DFT results

| Formula | Symmetry | Case | Functional | Remark | Result |
|---|---|---|---|---|---|
| hydroxylated monoclinic ZrO2(-111) surface (4.5 bridging OH/nm²) | - | C atom (bonded to H, 2 C and Pt, and to Zr of the surface) of intact adsorbed Pt(MeCp)Me3, surface coverage 0.75 nm⁻² | r2SCAN ΔSCF on r2SCAN+rVV10 geometries | not checked against measurements | core-level C 1s binding-energy shift (relative to C bonded to H, 2 C and Pt in gaseous Pt(MeCp)Me3, 1.41, 1.43 and 2.33 Å from its heavy neighbours) -1.07 eV; initial-state part of the C 1s shift (relative to C bonded to H, 2 C and Pt in gaseous Pt(MeCp)Me3, 1.41, 1.43 and 2.33 Å from its heavy neighbours) 0.01 eV; final-state (screening) part of the C 1s shift (relative to C bonded to H, 2 C and Pt in gaseous Pt(MeCp)Me3, 1.41, 1.43 and 2.33 Å from its heavy neighbours) -1.08 eV |
| gas-phase ligand exchange Ru(CH2CHCH2)2(cod) + Al(CH3)3 → Ru(CH2CHCH2)(CH3)(cod) + Al(CH2CHCH2)(CH3)2 | - | cod: 1,5-cyclooctadiene | ωB97X-D3(BJ) | - | newly formed Ru–C bond distance in product 1 2.09 Å; Mayer bond index for the Ru-C bond formed in the first product 0.98; Hirshfeld partial charge on the Ru atom of the first product 0.46 e; d(Al–C) of the new bond in the second product 2.00 Å; Mayer bond order between the newly bonded Al and C atoms in the second product 1.48; q_Hirshfeld(Al) in product 2 0.49 e |
| Cu(hfac)(cod) adsorbed on Al/Cu-terminated θ-CuAl2(101) | - | cod: 1,5-cyclooctadiene, hfac: hexafluoroacetylacetonate | detailed balance with unit sticking on rev-vdW-DF2 | this method missed its lab check on binding energies | log₁₀ of the desorption rate coefficient in s⁻¹ at 200 °C -6.4; log₁₀ of the desorption rate coefficient in s⁻¹ at 300 °C -2.0; log₁₀ of the desorption rate coefficient in s⁻¹ at 400 °C 1.1 |
| polar o-ZrO2 with 6.25% of the cations replaced by In and 1.56% of the O sites left vacant as compensation | - | film orientation (001), -2% biaxial strain, single quasi-random Zr30In2O63 supercell, lowest unconstrained path located for switching 32 formula units | GGA-PBEsol | not checked against measurements | energy barrier for polarization reversal 26.2 meV per formula unit |
| o-hafnium dioxide | Pca2_1 | Hf-site Ta complexed with Hf-site Sc, charge -1, spin 1/2, about C1 symmetry, nucleus: Hf with 7 O at 2.04 to 2.25 Å, 3.51 Å from the atom with the most spin | HSE | the electron may be partly the host's own | spin density integrated over the atom's Voronoi cell 0.004 electrons; integrated d spin density inside the atomic PAW sphere 0.003 electrons |
| CO/WSi2(112) adsorption system (tetragonal phase, Si-terminated, 14.5 Si/nm² preadsorbed) | - | A = 1.24 nm² | RPBE//rev-vdW-DF2 | the same calculation in rev-vdW-DF2 missed its lab check on clean surfaces; the surface itself rearranges; the search may have missed a lower arrangement of the layer | E_ads (negative if bound) -0.53 eV; adsorption energy penalty vs. the clean surface (positive = weaker binding) -0.14 eV |
| Ir(111) surface with a 1/4 ML (2×2) oxygen overlayer in fcc hollow sites | - | C atom (in C4H11NSi; bonded to 2 H, N and C; one of 2 alike) of reacted SiH3(NEt2) (split into C4H11NSi (on Ir and O), OH (with O from the slab, with no bond to the surface) and H (on Ir)), surface coverage 0.98 nm⁻² | RPBE ΔSCF on r2SCAN+rVV10 geometries | not checked against measurements; other products may be lower | core-level C 1s binding-energy shift (relative to C bonded to 2 H, N and C in gaseous SiH3(NEt2), after adding the adsorbate-free surface's work function) -0.88 eV |
| amorphous HfO2/amorphous InGa3Zn2O8 heterostructure | - | O atom (bonded to 1 Ga at 1.90 Å, 1 Zn at 1.99 Å and 1 Hf at 2.03 Å; 3.1 Å from the defect's centre; 0.2 Å into the amorphous InGa3Zn2O8 from the interface) at a Ga vacancy with added 3 H (charge 0; 2.5 Å into the amorphous InGa3Zn2O8 from the interface) in a stack | r2SCAN ΔSCF on HSE06 geometries | atoms' shifts narrowly missed their lab check; one small model of the interface | O 1s binding energy shift relative to the average inside the defect-free amorphous InGa3Zn2O8 -0.66 eV |